Simulation summary

## Cl on Al3Ti(110), Al-terminated and precovered with 11.4 Cl adatoms/nm², 1.4 nm² cell
rev-vdW-DF2 results
remark: the surface itself rearranges; the layer rearranges into a lower form than its reference; an adsorbed state may be short-lived; may include a further rebuilding of the surface
d_min(Cl–Al), adsorbate Cl to surface Al: 2.38 Å